Computed values

formula	symmetry	system	method	remark	conduction-band effective mass [m0]
Al3As2Sb	I-4m2	+0.75% uniaxial strain along [001]	r²SCAN+D3(BJ)	doubtful	0.33
BaSrHf2O6	Fm-3m	-	r2SCAN meta-GGA	-	0.48
HgPNI2	Amm2	-	rev-vdW-DF2	doubtful: the k-points may have missed a band edge, or a crossing of bands	0.81
Ba2SnZrO6	P4/mmm	-	DFT (PBEsol)	-	0.31